At the r2SCAN level, Ni2In-type Co₂Ge (at 10 GPa) shows a change in cell volume of -3.927 %.